Calculated properties

tetragonal Sr5As2OS (space group P4/mmm) by r2SCAN+rVV10 -> ratio of bulk modulus to shear modulus 1.48, speed of longitudinal sound waves 4.79 km/s, sound velocity vT (shear mode) 2.86 km/s, vm 3.16 km/s, T_Debye 310 K, minimum phonon thermal conductivity 0.64 W/(m K)
hexagonal Ti3C2Sb (space group P63/mmc) by DFT (r2SCAN) (remark: metallic, and in good metals electrons carry most of the heat) -> ratio of bulk modulus to shear modulus 1.74, speed of longitudinal sound waves 7.04 km/s, sound velocity vT (shear mode) 4.01 km/s, vm 4.46 km/s, T_Debye 561 K, minimum phonon thermal conductivity 1.5 W/(m K)
monoclinic Bi2AuSe2 (space group P21/m) by r2SCAN+rVV10 (remark: metallic, and in good metals electrons carry most of the heat) -> ratio of bulk modulus to shear modulus 2.83, speed of longitudinal sound waves 2.50 km/s, sound velocity vT (shear mode) 1.23 km/s, vm 1.38 km/s, T_Debye 135 K, minimum phonon thermal conductivity 0.30 W/(m K)
orthorhombic Sr2MnGaO5 (space group Fmmm) by r2SCAN+U -> ratio of bulk modulus to shear modulus 2.01, speed of longitudinal sound waves 6.20 km/s, sound velocity vT (shear mode) 3.40 km/s, vm 3.79 km/s, T_Debye 475 K, minimum phonon thermal conductivity 1.3 W/(m K)
Y4FeGa6Ge6 (space group Im-3m) by DFT (r2SCAN) (remark: metallic, and in good metals electrons carry most of the heat) -> ratio of bulk modulus to shear modulus 2.15, speed of longitudinal sound waves 4.46 km/s, sound velocity vT (shear mode) 2.39 km/s, vm 2.67 km/s, T_Debye 299 K, minimum phonon thermal conductivity 0.73 W/(m K)
orthorhombic CuCrTiS4 (space group Ima2) by DFT (r2SCAN) -> ratio of bulk modulus to shear modulus 2.27, speed of longitudinal sound waves 6.23 km/s, sound velocity vT (shear mode) 3.28 km/s, vm 3.67 km/s, T_Debye 421 K, minimum phonon thermal conductivity 1.1 W/(m K)
tetragonal CuMgInF6 (space group P42nm) by DFT (r2SCAN) -> ratio of bulk modulus to shear modulus 3.68, speed of longitudinal sound waves 4.99 km/s, sound velocity vT (shear mode) 2.23 km/s, vm 2.51 km/s, T_Debye 321 K, minimum phonon thermal conductivity 0.97 W/(m K)
triclinic MgFeP2O7 (space group P-1) by r2SCAN+U -> ratio of bulk modulus to shear modulus 1.48, speed of longitudinal sound waves 6.05 km/s, sound velocity vT (shear mode) 3.61 km/s, vm 3.99 km/s, T_Debye 526 K, minimum phonon thermal conductivity 1.4 W/(m K)